Computed values

At the r2SCAN+rVV10 level, Ca substituting for Ti in LiNbO3-type ZnTiO3 (space group R3c) (1 in 8) shows a substitution energy of 6.04 eV. At the r2SCAN+rVV10 level, cubic Ni₂SnS₄ (space group No. 227) shows a density of states within about 0.4 eV of the Fermi level of 0.737 states/eV per atom. At the r2SCAN+rVV10 level, tetragonal Ta₃Nb₄Fe (space group No. 123) shows a density of states within about 0.4 eV of the Fermi level of 1.102 states/eV per atom, a spin polarisation near the Fermi level of 0.27 % and a largest spin moment on one atom of 2.093 μB. According to MS1, a neutral Li antisite on the Cu site (Li_Cu) in orthorhombic KLiCu₂Cl₄ (space group No. 23) (32-atom supercell, elemental reference states) (remark: doubtful: it includes the strain energy of another functional's geometry) has a formation energy of -2.56 eV. At the MACE-MPA-0 (machine-learned potential) level, a neutral vacancy on the O sublattice (V_O) (site 1 of 4) in monoclinic NaAuS₂O₈ (space group No. 14) (48-atom supercell, elemental reference states) shows a formation energy of 2.21 eV. According to r²SCAN, orthorhombic Ta₅Ru(0 1 0) (space group No. 65) (13.7-Å-thick slab) has a work function of 4.76 eV. At the HSE06 level, substitutional Li on the Al site (Li_Al) (next to 1 C and 3 N) in rhombohedral Al₈C₃N₄ (space group No. 166) (1-in-24 replacement) shows a density of states within about 0.4 eV of the Fermi level of 0.102 states/eV per atom. According to HSE12s, BaRh6Si4 (space group P-6m2) has a density of states within about 0.4 eV of the Fermi level of 0.265 states/eV per atom. According to HSE06, the (10-10) surface of Be2Re (space group P63/mmc) (11.3 Å film) (remark: doubtful: it includes the strain energy of another functional's geometry) has a surface energy of 4.01 J/m². According to PBEsol, rhombohedral Mn₂Cr₃AlSe₈ (space group No. 166) has a largest spin moment on one atom of 4.115 μB. According to PBEsol+DMFT, a thin (10-10)-oriented layer of Mg₂Co₃Ga (film thickness ~8 Å, plane indexed on the ordered lattice) has a calculated band gap of 0.00 eV. At the HSE06 level, a neutral vacancy on the Mn sublattice (V_Mn) (site 2 of 2) in triclinic LiMnPO₅ (space group No. 2) (32-atom supercell, elemental reference states) (remark: doubtful) shows a formation energy of 10.86 eV. According to HSE06, Cl substituting for Se (site 2 of 3) in Rb2Sb2SSe3 (space group P1) (1 in 12) has a calculated widest gap near the Fermi level of 1.450 eV, a calculated gap between filled and empty levels of 1.450 eV, a net spin moment of the cell of 1 μB and a largest spin moment on one atom of 0.312 μB. According to HSE06, hexagonal perovskite Ba₅Nb₄O₁₅ has a formation energy of -3.09 eV per atom. According to r2SCAN+D3(BJ), a neutral O interstitial in KCdN3O6 (space group R3) (33-atom cell, from the pure elements) has a formation energy of -0.22 eV. At the r2SCAN+D3(BJ) level, tetragonal Al₂PSb (space group No. 122) shows a formation energy of -0.44 eV per atom. According to HSE06, substitutional Zr on the vanadium site (Zr_V) (site 2 of 2) in hexagonal V₄InC₂Sb (space group No. 187) (1-in-16 replacement) has a substitution energy of -0.45 eV. According to HSE06, monoclinic BaYCuSe₃(0 1 0) (space group No. 11) (8.2-Å-thick slab) has an ionization energy of 5.31 eV. According to PBEsol, orthorhombic InAlGa₆Sb₈ (space group No. 42) (pair in the far arrangement) has an interaction energy of the pair (negative for attraction) of -0.009 eV. At the HSE06+D3(BJ) level, substitutional P on the S site (P_S) (site 3 of 5) in triclinic Zr₃Ti₂S₁₀ (space group No. 2) (1-in-20 replacement) shows a calculated widest gap near the Fermi level of 0.714 eV and a calculated gap between filled and empty levels of 0.000 eV. According to r2SCAN+SOC, trigonal Ti₃WAl₂C₂(11-20) (space group No. 156) (7.5-Å-thick slab) (remark: doubtful: it includes the strain energy of another functional's geometry) has a surface energy of 2.67 J/m². According to PBEsol, monoclinic Co₃Ir₃Cu₂Al₆ (space group No. 6) has a volume of 13.1 Å³ per atom. According to PET-MAD-S 1.6 (machine-learned potential), a neutral vacancy on the Rh sublattice (V_Rh) (next to 8 Rh and 4 Sn) in tetragonal WRh₆Sn (space group No. 123) (32-atom supercell, elemental reference states) has a formation energy of 1.61 eV. According to PBEsol, tetragonal HfFeGe(0 0 1) (space group No. 129) (18.7-Å-thick slab) has a density of states within about 0.2 eV of the Fermi level of 0.494 states/eV per atom.